1. orthorhombic Bi2Mg in Cmcm: r²SCAN+rVV10 interband ε2 at 0.5 eV 50, interband ε2 at 0.75 eV 45, interband ε2 at 1 eV 45, interband ε2 at 1.25 eV 40, interband ε2 at 1.5 eV 35, interband ε2 at 2 eV 21
2. hexagonal ZnAuCu6 in P-6m2: r2SCAN meta-GGA interband ε2 at 0.5 eV 68, interband ε2 at 0.75 eV 19, interband ε2 at 1 eV 11, interband ε2 at 1.25 eV 12, interband ε2 at 1.5 eV 20, interband ε2 at 2 eV 11
3. tetragonal Pt5CaAs in P4/mmm: r2SCAN meta-GGA interband ε2 at 0.5 eV 18, interband ε2 at 0.75 eV 22, interband ε2 at 1 eV 26, interband ε2 at 1.25 eV 32, interband ε2 at 1.5 eV 37, interband ε2 at 2 eV 30
4. trigonal Ga2Mn2Si in P-3m1: r2SCAN meta-GGA interband ε2 at 3 eV 12, interband ε2 at 5 eV 12
5. trigonal Sn3As2Te6 in P-3: r²SCAN+rVV10 interband ε2 at 0.5 eV 4.7, interband ε2 at 0.75 eV 6.6, interband ε2 at 1 eV 16, interband ε2 at 1.25 eV 15, interband ε2 at 1.5 eV 21, interband ε2 at 2 eV 20
6. monoclinic Zn11AuZr in C2/m: r2SCAN meta-GGA interband ε2 at 0.5 eV 77, interband ε2 at 0.75 eV 58, interband ε2 at 1 eV 40, interband ε2 at 1.25 eV 29, interband ε2 at 1.5 eV 26, interband ε2 at 2 eV 24
7. monoclinic AuRh2Ba6 in C2/m: r2SCAN meta-GGA interband ε2 at 3 eV 7.3, interband ε2 at 5 eV 3.2
8. YPd4Ga2 in P42/mnm: r2SCAN meta-GGA interband ε2 at 0.5 eV 75, interband ε2 at 0.75 eV 56, interband ε2 at 1 eV 34, interband ε2 at 1.25 eV 29, interband ε2 at 1.5 eV 27, interband ε2 at 2 eV 18
9. rhombohedral Zn3Sc4Si in R-3m: r2SCAN meta-GGA interband ε2 at 0.5 eV 19, interband ε2 at 0.75 eV 20, interband ε2 at 1 eV 16, interband ε2 at 1.25 eV 27, interband ε2 at 1.5 eV 26, interband ε2 at 2 eV 20
10. hexagonal Al6Pd4La in P-6m2: r2SCAN meta-GGA interband ε2 at 3 eV 10, interband ε2 at 5 eV 7.5
11. tetragonal AuAgHf in I4mm: r2SCAN meta-GGA interband ε2 at 0.5 eV 20, interband ε2 at 0.75 eV 22, interband ε2 at 1 eV 24, interband ε2 at 1.25 eV 25, interband ε2 at 1.5 eV 20, interband ε2 at 2 eV 19
12. trigonal Al2SrGe2 in P-3m1: r2SCAN meta-GGA interband ε2 at 3 eV 26, interband ε2 at 5 eV 14
13. orthorhombic CrMo3V2 in Cmmm: r2SCAN meta-GGA interband ε2 at 0.5 eV 39, interband ε2 at 0.75 eV 38, interband ε2 at 1 eV 40, interband ε2 at 1.25 eV 40, interband ε2 at 1.5 eV 33, interband ε2 at 2 eV 31
14. tetragonal Zn4Pd15Sc in P4/mmm: r2SCAN meta-GGA interband ε2 at 3 eV 12, interband ε2 at 5 eV 5.8
15. Mg3In2Ga2 in P-1: r2SCAN meta-GGA interband ε2 at 3 eV 7.9, interband ε2 at 5 eV 1.7
16. Ti2RhIr in Fm-3m: r2SCAN meta-GGA interband ε2 at 3 eV 23, interband ε2 at 5 eV 13
17. rhombohedral Pt3Se4 in R-3m: r²SCAN+rVV10 interband ε2 at 3 eV 11, interband ε2 at 5 eV 4.8
18. orthorhombic Hf2Mg2Sc3 in Cmmm: r2SCAN meta-GGA interband ε2 at 0.5 eV 58, interband ε2 at 0.75 eV 41, interband ε2 at 1 eV 35, interband ε2 at 1.25 eV 30, interband ε2 at 1.5 eV 24, interband ε2 at 2 eV 21
19. trigonal Zn2Cu2CaSr in P-3m1: r2SCAN meta-GGA interband ε2 at 3 eV 5.1, interband ε2 at 5 eV 2.8
20. rhombohedral Al3Ag in R-3m: r2SCAN meta-GGA interband ε2 at 0.5 eV 95, interband ε2 at 0.75 eV 70, interband ε2 at 1 eV 47, interband ε2 at 1.25 eV 41, interband ε2 at 1.5 eV 40, interband ε2 at 2 eV 24
21. tetragonal Al4GaCu3Sr2 in P-4m2: r2SCAN meta-GGA interband ε2 at 0.5 eV 91, interband ε2 at 0.75 eV 45, interband ε2 at 1 eV 24, interband ε2 at 1.25 eV 18, interband ε2 at 1.5 eV 19, interband ε2 at 2 eV 18
22. orthorhombic Sn5Sc in Cmmm: r2SCAN meta-GGA interband ε2 at 0.5 eV 135, interband ε2 at 0.75 eV 115, interband ε2 at 1 eV 68, interband ε2 at 1.25 eV 47, interband ε2 at 1.5 eV 38, interband ε2 at 2 eV 26
23. tetragonal Pd9Nb2Mg in P4/mmm: r2SCAN meta-GGA interband ε2 at 3 eV 25, interband ε2 at 5 eV 6.6
24. tetragonal Rh6NiFe in P4/mmm: r2SCAN meta-GGA interband ε2 at 3 eV 15, interband ε2 at 5 eV 4.8